compound  symmetry  case  theory  remark  result
Ba2Au2Al6Si3  I4mm  Cd substituting for Al (next to 1 Al and 4 Au), 1 in 12  DFT-HSE06  -  density of states within about 0.4 eV of the Fermi level 0.266 states/eV per atom
Sc4AsTe3  Cmmm  Al substituting for As, 1 in 4  BEEF-vdW  -  density of states within about 0.4 eV of the Fermi level 0.584 states/eV per atom
Ag3Pd3Pt2  Amm2, #38  -  DFT-PBEsol  -  density of states within about 0.4 eV of the Fermi level 0.819 states/eV per atom; energy of mixing from Pt5Ag3 and Pd5Ag3 in the Amm2 structure -16.46 meV/atom
AlCr3  Pm-3n, #223  Sn incorporated on the Al sublattice, on 1 of 8 sublattice sites  DFT (LDA)  -  density of states within about 0.4 eV of the Fermi level 0.701 states/eV per atom
PdYZn4  F-43m, #216  Cu incorporated on the Pd sublattice, on 1 of 4 sublattice sites  DFT-HSE06  -  density of states within about 0.4 eV of the Fermi level 0.416 states/eV per atom
Bi2Sr6Zn  P31m, #157  neutral Sr vacancy defect (4-fold site), supercell size: 27 atoms  HSE03  doubtful: the average over energy may be far from the value at the Fermi level itself, and can even change the other way  density of states within about 0.4 eV of the Fermi level 0.357 states/eV per atom
ZrS (zirconium monosulfide)  P4/nmm, #129  W incorporated on the Zr sublattice, doped with 5% tungsten  DFT-PBEsol  -  density of states within about 0.4 eV of the Fermi level 0.543 states/eV per atom
La2Lu2SSeTe2  P2/m, #10  -  DFT-r2SCAN  -  density of states within about 0.4 eV of the Fermi level 0.429 states/eV per atom; shear modulus (Hill average) 30.86 GPa; Young's modulus (Hill average) 80.64 GPa; energy of mixing from La4Te2SeS and Lu4Te2SeS in the P2/m structure 77.13 meV/atom; Poisson's ratio (Hill average) 0.306; longitudinal speed of sound in a polycrystal 3.838 km/s
RuAuZn2  P4/mmm  neutral Ru-on-Au antisite, 32-atom cell  optPBE-vdW  -  density of states within about 0.4 eV of the Fermi level 0.633 states/eV per atom
Ag2Pt  P2/m, #10  -  BEEF-vdW  -  density of states within about 0.4 eV of the Fermi level 0.399 states/eV per atom
N6NbTi2Zr3  P3m1, #156  -  DFT-PBEsol  -  density of states within about 0.4 eV of the Fermi level 0.382 states/eV per atom
ScHfN2  P4/mmm  V substituting for Hf, 1 in 8  DFT-PBEsol  -  density of states within about 0.4 eV of the Fermi level 0.244 states/eV per atom; spin polarisation near the Fermi level 10.29 %; net spin moment of the cell 1.451 μB; largest spin moment on one atom 1.087 μB
IrMg3Zn8  Cm, #8  neutral Zn vacancy defect (site 3 of 4), supercell size: 36 atoms  r²SCAN+SOC  doubtful: a label or description may not fit the structure that was computed  density of states within about 0.4 eV of the Fermi level 0.233 states/eV per atom
Ag2AuSn  I-4m2, #119  -  BEEF-vdW  -  density of states within about 0.4 eV of the Fermi level 0.262 states/eV per atom
Al5Ir4Ta  P4/mmm, #123  Nb incorporated on the Ta sublattice, on 1 of 4 sublattice sites  DFT-PBEsol  -  density of states within about 0.4 eV of the Fermi level 0.277 states/eV per atom
C3W4  R-3m, #166  neutral native C interstitial, supercell size: 28 atoms  DFT-r2SCAN  -  density of states within about 0.4 eV of the Fermi level 0.448 states/eV per atom
Al12Nb2TiW  Cmm2, #35  neutral Nb vacancy defect (site 2 of 2), supercell size: 48 atoms  DFT-HSE06  -  density of states within about 0.4 eV of the Fermi level 0.170 states/eV per atom
Ga2Pb7  P-31m, #162  -  vdW-DF-cx  -  density of states within about 0.4 eV of the Fermi level 0.482 states/eV per atom
Al8CoHf2  Cmmm, #65  Sn incorporated on the Al sublattice (site 1 of 3), on 1 of 24 sublattice sites  DFT-r2SCAN  -  density of states within about 0.4 eV of the Fermi level 0.351 states/eV per atom
YSc3BiTe3  Amm2  -  DFT-r2SCAN  -  density of states within about 0.4 eV of the Fermi level 0.678 states/eV per atom; shear modulus (Hill average) 33.32 GPa; Young's modulus (Hill average) 85.22 GPa; energy of mixing from Sc4BiTe3 and Y4BiTe3 in the Cmmm structure 10.22 meV/atom; Poisson's ratio (Hill average) 0.279; longitudinal speed of sound in a polycrystal 4.160 km/s
CaIrInGa2Al  Pmma  Zr substituting for Ca, 1 in 4  HISS  -  density of states within about 0.4 eV of the Fermi level 0.162 states/eV per atom
Pd6Sb4Y  P-6m2, #187  Bi incorporated on the Sb sublattice (6-fold site), on 1 of 12 sublattice sites  r²SCAN+SOC  -  density of states within about 0.4 eV of the Fermi level 0.428 states/eV per atom
Al3Co3TiW  P-4m2, #115  Ni incorporated on the Co sublattice (next to 4 Al, 4 Co and 4 W), on 1 of 12 sublattice sites  DFT-HSE06  -  density of states within about 0.4 eV of the Fermi level 0.272 states/eV per atom; spin polarisation near the Fermi level -22.22 %; net spin moment of the cell 25.93 μB; largest spin moment on one atom 2.175 μB
Pd2ScY  Immm, #71  -  vdW-DF2  -  density of states within about 0.4 eV of the Fermi level 0.823 states/eV per atom
As2FeZr6  P31m, #157  Ge incorporated on the As sublattice, on 1 of 6 sublattice sites  DFT-PBEsol  -  density of states within about 0.4 eV of the Fermi level 0.911 states/eV per atom
Au6CuInSn8  P-3m1, #164  neutral Au vacancy defect (next to 1 Au and 6 Sn), supercell size: 48 atoms  DFT-PBEsol  -  density of states within about 0.4 eV of the Fermi level 0.388 states/eV per atom
Ta2Si (ditantalum silicide)  I4/mcm, #140  Au incorporated on the Si sublattice, on 1 of 8 sublattice sites  vdW-DF3-opt2  -  density of states within about 0.4 eV of the Fermi level 0.608 states/eV per atom
Sr3NbFe2O9  P-3m1  neutral Sr vacancy (site 1 of 2), 45-atom cell  DFT-r2SCAN  -  density of states within about 0.4 eV of the Fermi level 0.096 states/eV per atom; spin polarisation near the Fermi level 41.28 %; net spin moment of the cell 25 μB; largest spin moment on one atom 3.501 μB
PSi2Te3Y6  C2/m, #12  neutral C interstitial defect, supercell size: 36 atoms  vdW-DF3-opt1  -  density of states within about 0.4 eV of the Fermi level 0.270 states/eV per atom
P4Ta3Ti  C2, #5  -  DFT-PBEsol  -  density of states within about 0.4 eV of the Fermi level 0.499 states/eV per atom; energy of mixing from TiP and TaP in the I41md structure 1.178 meV/atom
Br2I2OW  C2/m, #12  S incorporated on the Br sublattice, doped with 16.7% sulfur  DFT-HSE06  -  density of states within about 0.4 eV of the Fermi level 0.248 states/eV per atom
Pd2Si (dipalladium silicide)  P-62m, #189  -  optB88-vdW  -  density of states within about 0.4 eV of the Fermi level 0.229 states/eV per atom